Calculated properties

FeAuAl₂ (space group No. 123) by r²SCAN -> states at the Fermi level per eV per atom of its element (Fe 3d) 0.38, states at the Fermi level per eV per atom of its element (Au 5d) 0.067, states at the Fermi level per eV per atom of its element (Al 3p) 0.14
Sc₃PdSi₃ (space group No. 12) by r²SCAN -> states at the Fermi level per eV per atom of its element (Sc 3d) 0.61, states at the Fermi level per eV per atom of its element (Pd 4d) 0.17, states at the Fermi level per eV per atom of its element (Si 3p) 0.18
PrCo₂B₂ (space group No. 139) by r²SCAN -> states at the Fermi level per eV per atom of its element (Pr 5d) 0.57, states at the Fermi level per eV per atom of its element (Co 3d) 0.43, states at the Fermi level per eV per atom of its element (B 2p) 0.16
D022 niobium trialuminide (space group No. 139) by r²SCAN -> states at the Fermi level per eV per atom of its element (Nb 4d) 0.45, states at the Fermi level per eV per atom of its element (Al 3p) 0.019
CaMgGa₄ (space group No. 187) by r²SCAN -> states at the Fermi level per eV per atom of its element (Ca 3d) 0.11, states at the Fermi level per eV per atom of its element (Ga 4s) 0.067, states at the Fermi level per eV per atom of its element (Ga 4p) 0.15
ScPtZn₃ (space group No. 221) by r²SCAN -> states at the Fermi level per eV per atom of its element (Sc 3d) 1.38, states at the Fermi level per eV per atom of its element (Pt 5d) 0.20, states at the Fermi level per eV per atom of its element (Zn 3d) 0.013
Zr2CO (space group C2/c) by r²SCAN -> states at the Fermi level per eV per atom of its element (Zr 4d) 0.49, states at the Fermi level per eV per atom of its element (C 2p) 0.080, states at the Fermi level per eV per atom of its element (O 2p) 0.078
Sr₂AuGe (space group No. 11) by r²SCAN -> states at the Fermi level per eV per atom of its element (Sr 4d) 0.42, states at the Fermi level per eV per atom of its element (Au 5d) 0.071, states at the Fermi level per eV per atom of its element (Ge 4s) 0.028, states at the Fermi level per eV per atom of its element (Ge 4p) 0.77